Computed values

Compound, Symmetry, Case, Method, Remark, Result
amorphous Ga-Zn oxide (Ga:Zn = 1:5), -, "Zn atom (bonded to 4 O; 3.62 Å from the defect) at an O vacancy holding one H (charge -1; as H on metal; the missing O was bonded to 2 Ga and 1 Zn; nearest metals Ga at 1.4 Å, Ga at 1.6 Å, Zn at 1.7 Å, Zn at 3.2 Å and Zn at 3.3 Å)", DFT-r2SCAN, "not checked against measurements; a learned potential made the glass; it may ionize in a larger cell; metals trap two of the electrons, and in HSE06 such forms are almost never as stable as charge +1; without the cell's charged background, about 0.2 eV higher per unit of positive charge; with the core hole its sign may differ", initial-state contribution to the Zn 1s binding energy shift from the average over Zn atoms in the defect-free film -0.03 eV; initial-state Zn 1s core-level binding energy shift relative to the same atom in the defect-free structure -0.09 eV
beta-Ga2O3, C2/m, "Cl on O's site next to Fe on Ga's site, charge +1, spin 5/2, on the O site with 3 Ga at a mean 1.91 Å and the Ga site with 6 O at a mean 2.00 Å, about C1 symmetry, nucleus: Ga with 4 O at 1.83 to 1.86 Å, 3.38 Å from the atom with the most spin", DFT-HSE06, the isotropic part lacks core polarization, ⁶⁹Ga A-tensor eigenvalue of least magnitude 5.22 MHz; intermediate-magnitude principal value of the ⁶⁹Ga hyperfine tensor 5.76 MHz; ⁶⁹Ga principal hyperfine coupling constant (largest in magnitude) 8.01 MHz
surface step MoI₂* + H* → MoI* + HI* on the (111) face of molybdenum, -, -, RPBE//rev-vdW-DF2, -, barrier height from the separately adsorbed reactants 2.55 eV
a-InGaO (In:Ga = 1:5), -, "Ga atom (bonded to 4 O; 3.55 Å from the defect) at an O vacancy holding one H (charge -1; as H on metal; the missing O was bonded to 3 Ga; nearest metals Ga at 1.8 Å, Ga at 1.8 Å, Ga at 2.6 Å, Ga at 3.4 Å and Ga at 3.5 Å)", DFT-r2SCAN, "such values missed their lab check; a learned potential made the glass; metals trap two of the electrons, and in HSE06 such forms are almost never as stable as charge +1; includes a lasting rearrangement of the glass", ⁷¹Ga NMR quadrupolar coupling parameter C_Q 17.7 MHz; EFG asymmetry parameter η 0.52
bare (0001)-oriented cobalt surface, -, "F atom (bonded to 3 Co of the surface; one of 2 alike) of reacted SF4 (split into F2S (on Co) and 2 × F (on Co)), surface coverage 1.19 nm⁻²", r2SCAN ΔSCF on r2SCAN+rVV10 geometries, not checked against measurements; other products may be lower, "ΔEB(F 1s) + Φ(adsorbate-free surface), relative to the average over 4 F bonded to S in gaseous SF₄ -5.16 eV; initial-state part of the F 1s shift (relative to F bonded to S in gaseous SF4, a mean over 4 such atoms, after adding the adsorbate-free surface's work function) -1.38 eV; final-state (screening) part of the F 1s shift (relative to F bonded to S in gaseous SF4, a mean over 4 such atoms, after adding the adsorbate-free surface's work function) -3.78 eV"
clean MgO(100) surface, -, "C atom (in C5HF6O2; bonded to 3 F and C; one of 2 alike) of reacted hexafluoroacetylacetone (enol) (split into C5HF6O2 (on Mg) and H (on O)), surface coverage 0.71 nm⁻²", r2SCAN+rVV10, other products may be lower, shortest C–F bond 1.34 angstrom; maximum C–F bond length 1.36 angstrom; carbon–carbon bond length 1.55 angstrom; height relative to the topmost heavy atom of the surface before adsorption 2.9 angstrom
Ru(acac)2(CO)2 adsorbed on Ru(0001) precovered with 13.2 Al per nm², -, "1.59 nm² cell, acac: acetylacetonate", optB88-vdW//rev-vdW-DF2, the same calculation in rev-vdW-DF2 missed its lab check on clean surfaces; the surface itself rearranges; the search may have missed a lower arrangement of the layer; it binds differently on the clean surface, adsorption energy relative to that on the clean surface (positive = destabilized) -0.93 eV
cluster of 2 Sb atoms on Rh(111), -, unreacted with the surface, RPBE, the same calculation in r2SCAN+rVV10 missed its lab check, E(heaped or upright) − E(flat-lying) 3.25 eV
HfZrO4, Pc, "C on O's site next to W on Hf's site, an ordered alloy, in its lowest form at each charge", DD-r2SCAN, its two charges lie on unlike sites or axes; not checked against measurements, E(0/-) - E_VBM 4.53 eV; pressure coefficient of ε(0/-1) − EV 27 meV/GPa; pressure coefficient of the energy separation from the (0/-1) level up to the CBM -14 meV/GPa
zincblende indium phosphide, -, "complex of a vacant indium site and interstitial hydrogen, charge -1, spin 1/2, about Cs symmetry, nucleus: P with 3 In at 2.51 to 2.53 Å, 4.04 Å from the atom with the most spin, mean of 2 alike", r2SCAN on HSE06 geometries, -, local spin population from Voronoi analysis 0.028 electrons
Zr_ad on free-standing ML h-BN, -, -, r2SCAN+rVV10, the electrons may not be bound; such values missed their lab check, E(0/-) - E_VBM 5.00 eV; position of the 0/-1 defect transition level relative to E_vac -1.04 eV
rhodium silicide, "Pnma, no. 62", "Br at a vacancy trap on the Rh sublattice, 6 Si and 1 Rh around the bromine atom", DFT-r2SCAN, -, net Bader charge of bromine -0.67 e; Br Bader volume 19.1 Å³
a-GaZnO (Ga:Zn = 2:1), -, "O atom (bonded to 2 Ga and 1 Zn; 2.93 Å from the defect) at interstitial H (charge -1; as H on metal; nearest metals Ga at 1.5 Å, Ga at 3.3 Å, Zn at 3.3 Å, Ga at 3.3 Å and Ga at 3.4 Å)", DFT-r2SCAN, "not checked against measurements; a learned potential made the glass; usually not the lowest form at this charge; includes a lasting rearrangement of the glass; without the cell's charged background, about 0.2 eV higher per unit of positive charge; with the core hole its sign may differ", initial-state contribution to the O 1s binding energy shift from the average over O atoms in the defect-free film -0.15 eV; initial-state O 1s core-level binding energy shift relative to the same atom in the defect-free structure 0.30 eV
amorphous 2:1:1 indium-gallium-zinc oxide, -, "O atom (bonded to 2 Ga and 2 Zn; 2.83 Å from the defect) at an O vacancy with one H 2.1 Å away (charge -1; as H on metal; the missing O was bonded to 2 Ga and 1 Zn; the metals nearest to the vacant site are Ga at 1.6 Å, Zn at 1.9 Å, Ga at 1.9 Å, Ga at 2.7 Å and Zn at 3.4 Å)", HSE06 on r2SCAN geometries, "such values missed their lab check; a learned potential made the glass; it may ionize in a larger cell; metals trap two of the electrons, and in HSE06 such forms are almost never as stable as charge +1", ¹⁷O QCC (C_Q) 2.88 MHz
B-niobium pentoxide, -, interstitial cobalt, DFT-r2SCAN, a lower state may be missing, N_unpaired (q = +7) 2; N_unpaired (q = +5) 2; N_unpaired (q = +4) 1; N_unpaired (q = +3) 0.0; N_unpaired (q = +2) 3; N_unpaired (q = +1) 2
tungsten carbide, "P6̄m2, no. 187", "WC structure, under uniaxial compressive stress along [101̄0]", DFT-r2SCAN, -, d(W–C) of the most stretched bond at compressive strain εc = 0% 2.199 angstrom; d(W–C) of the most stretched bond at compressive strain εc = 0.8% 2.199 angstrom; d(W–C) of the most stretched bond at compressive strain εc = 2% 2.198 angstrom; d(W–C) of the most stretched bond at compressive strain εc = 4% 2.198 angstrom; d(W–C) of the most stretched bond at compressive strain εc = 6% 2.198 angstrom; d(W–C) of the most stretched bond at compressive strain εc = 8% 2.200 angstrom
antipolar o-HfO₂ (Pbca) with Ce substituted at 12.5% of the cation sites, -, "in-plane cell vectors of the polar phase's (111) plane scaled by -2% biaxial strain, own orientation of lowest energy, one special quasi-random Hf₂₈Ce₄O₆₄ cell", DFT-r2SCAN, not checked against measurements, calculated bandgap (counting any defect levels) 2.45 eV
Al(CH₃)Cl₂* → Al(CH₃)Cl* + Cl* on Al/Ru-terminated RuAl(110), -, -, harmonic transition-state theory on r2SCAN+rVV10//rev-vdW-DF2, the same calculation in rev-vdW-DF2 missed its lab check on barriers; the slab's lower magnetic state isn't used, "log₁₀ of the forward rate constant kf (s⁻¹) at 200 °C 11.9; log₁₀ of the forward rate constant kf (s⁻¹) at 300 °C 12.0; log₁₀ of the forward rate constant kf (s⁻¹) at 400 °C 12.1; log10(k_rev/s⁻¹) at 300 °C, per site at unit coverages 11.3; log10 γ at 300 °C, γ = reaction probability per gas-surface collision 0.0"
gaseous VCl3I, -, -, ωB97M-V//ωB97X-D3(BJ), -, spin multiplicity of the ground state 2
amorphous 1:4:1 indium-gallium-zinc oxide, -, "O atom (neighbours Ga at 1.84 Å (which has 4 O), Zn at 2.04 Å (5 O), Ga at 2.18 Å (5 O), In at 2.27 Å (6 O)), non-defective cell, melt-quench realization 5, spectrum broadened by 1 eV, photon energies calibrated using the experimental ZnO peak", r2SCAN with a full core hole, such values missed their lab check; a learned potential made the glass, O K-edge absorption onset at a cross section of 0.25 Mb 532.35 eV; intensity-weighted mean energy of the O K-edge absorption (528–548 eV) 538.36 eV; O K-edge NEXAFS peak position (1st of 2) 534.1 eV; energy of the 2nd of 2 peaks in the O K-edge XANES 538.4 eV
intralayer Ti interstitial in free-standing monolayer TiS₃, -, -, r2SCAN+rVV10 with spin–orbit coupling, a carrier spreads over the cell; the same atoms are lower as another defect; such values missed their lab check, E(+/0) - E_VBM 0.25 eV; E_CBM - E(+/0) 0.27 eV; position of the +1/0 defect transition level relative to E_vac -5.34 eV
"bare Si(111), with adatoms and rest atoms (2×2)", -, "etch step XeF2(g) → F (on 1 Si) + XeF (on 1 Si) (XeF2 breaking its Xe-F bond), 1.54 nm² cell", RPBE//r2SCAN+rVV10, not checked against measurements, reaction energy relative to the separated reactants -3.63 eV
perovskite BaTiO₃ with 1 Ba replaced by Na and 1 Ti by Ta in a supercell of 8 formula units, -, "single SQS, relaxed to zero stress", DFT (LDA), not checked against measurements, "total energy minus the combined energy of 0.875 BaTiO₃ and 0.125 NaTaO₃, each in the perovskite structure 48.3 meV per formula unit"
T-phase (P42/nmc) ZrO₂ (101) film with 6 layers of metal ions and vacuum on both sides, -, "indexed on a 3.6 × 3.6 × 5.2 Å cell, with 2 H2O taken up on each face, doped with 1 Si for Zr per 45 Å² cell, dopants in the middle layers", PBEsol on r2SCAN+rVV10 geometries, not checked against measurements, solution energy with α-cristobalite consumed and monoclinic ZrO₂ released 0.933 eV per Si